Computed values

crystal; space group; functional; result; measured
La3OP2; Immm; PBEsol; lowest zone-centre optic mode frequency (negative when imaginary) -88.27 cm-1; -
Ge4MgSSe4; R3m; r2SCAN; lowest zone-centre optic mode frequency (negative when imaginary) 27.58 cm-1; -
calcium fluoride; Pnnm; r2SCAN; "lowest zone-centre optic mode frequency (negative when imaginary) 41.18 cm-1; average κL at 300 K 7.782 W/m-K; average lattice thermal conductivity of the isotopically pure crystal at 300 K 7.807 W/m-K"; CaF2 (phase not stated): thermal conductivity = 10 W/(m K) (undoped)
Ba6S2Se3Te; C2/m; PBEsol; "lowest zone-centre optic mode frequency (negative when imaginary) 47.16 cm-1; average ε∞ 5.499; long-wavelength refractive index n∞ averaged over polarisation directions 2.345"; -